First-principles data

DFT (r2SCAN) gives orthorhombic La$_{3}$Si$_{5}$ in Cmcm, No. 63 a shear modulus of 44.6 GPa, an elastic modulus (E) of 112 GPa, a ν of 0.26, a density of 5.11 g/cc, a bulk modulus under hydrostatic loading of 77.5 GPa and a universal anisotropy index A^U of 0.10.
DFT (r2SCAN) predicts that monoclinic Y$_{8}$NiAg$_{2}$ in C2/m, No. 12 has a shear modulus of 22.5 GPa, an elastic modulus (E) of 59.1 GPa, a ν of 0.31, a density of 5.49 g/cc, a bulk modulus under hydrostatic loading of 52.7 GPa and a universal anisotropy index A^U of 0.73.
DFT (r2SCAN) predicts that monoclinic Ca$_{2}$Ir$_{2}$Sn in C2/c, No. 15 has a shear modulus of 38.6 GPa, an elastic modulus (E) of 101 GPa, a ν of 0.31, a density of 8.64 g/cc, a bulk modulus under hydrostatic loading of 83.6 GPa and a universal anisotropy index A^U of 0.48.
DFT (r2SCAN) gives monoclinic Hf$_{2}$Co$_{2}$Ni$_{5}$ in C2/m, No. 12 a shear modulus of 80.3 GPa, an elastic modulus (E) of 212 GPa, a ν of 0.32, a density of 11.3 g/cc, a bulk modulus under hydrostatic loading of 197 GPa and a universal anisotropy index A^U of 0.75.
DFT (r2SCAN) predicts that monoclinic TiP$_{4}$ in C2/c, No. 15 has a shear modulus of 62.9 GPa, an elastic modulus (E) of 154 GPa, a ν of 0.23, a density of 3.29 g/cc, a bulk modulus under hydrostatic loading of 91.0 GPa and a universal anisotropy index A^U of 1.4.
DFT (r2SCAN) predicts that tetragonal SrPtSn$_{3}$ in I4mm, No. 107 has a shear modulus of 22.3 GPa, an elastic modulus (E) of 60.5 GPa, a ν of 0.36, a density of 8.07 g/cc, a bulk modulus under hydrostatic loading of 70.2 GPa and a universal anisotropy index A^U of 0.04.
DFT (r2SCAN) gives ZrNb6Sn6 in P6/mmm a shear modulus of 80.9 GPa, an elastic modulus (E) of 198 GPa, a ν of 0.22, a density of 8.27 g/cc, a bulk modulus under hydrostatic loading of 118 GPa and a universal anisotropy index A^U of 0.06.
DFT (r2SCAN) gives orthorhombic V$_{2}$Mn$_{3}$Al in Cmmm, No. 65 a shear modulus of 85.0 GPa, an elastic modulus (E) of 200 GPa, a ν of 0.17, a density of 5.94 g/cc, a bulk modulus under hydrostatic loading of 102 GPa and a universal anisotropy index A^U of 0.53.